compound, space group, functional, heat of formation [eV atom⁻¹]
BaNiSbH₂, "P6₃/mmc, no. 194", DFT (r2SCAN), -0.58